Computed values

hexagonal perovskite Ba5Nb4O15, tin-for-niobium substitution (Sn(Nb)) (6-fold site), site fraction 1/4 by optB88-vdW (remark: doubtful: the moment doesn't fit the electron count, so bands are partly filled on this k-mesh) => net spin moment of the cell 0.565 μB, largest spin moment on one atom 0.117 μB
Cs2TlCl5 (space group I4mm, no. 107), neutral missing thallium atom (v(Tl)), 32 atoms/cell by r²SCAN => net spin moment of the cell 1 μB, largest spin moment on one atom 0.325 μB
silver indium ditelluride (space group I-42d, no. 122), hafnium-for-indium substitution (Hf(In)), site fraction 1/8 by PBEsol (remark: doubtful: the moment doesn't fit the electron count, so bands are partly filled on this k-mesh) => net spin moment of the cell 0.779 μB, largest spin moment on one atom 0.267 μB
BaRuPtO6 (space group P312, no. 149), neutral oxygen self-interstitial (O(i)), 27 atoms/cell by HISS => net spin moment of the cell 6 μB, largest spin moment on one atom 1.857 μB
Cs5F4Cl (space group C2/m, no. 12), neutral interstitial hydrogen (H(i)), 30 atoms/cell by r²SCAN0 (remark: doubtful) => net spin moment of the cell 1 μB
kutnohorite CaMnC2O6, bismuth-for-manganese substitution (Bi(Mn)), site fraction 1/4 by PBEsol (remark: doubtful: two programs disagree under PBEsol) => net spin moment of the cell 14 μB
In4NP3 (space group Pmm2, no. 25), neutral missing nitrogen atom (v(N)), 32 atoms/cell by LDA (remark: doubtful) => net spin moment of the cell 0.353 μB, largest spin moment on one atom 0.057 μB
spinel magnesium orthogermanate, palladium-for-germanium substitution (Pd(Ge)), site fraction 1/8 by PBEsol => net spin moment of the cell 2 μB, largest spin moment on one atom 0.893 μB